Formula, Symmetry, Functional, Calculated electronic band gap [eV]
H₃PO₄, #14, B3LYP, 8.0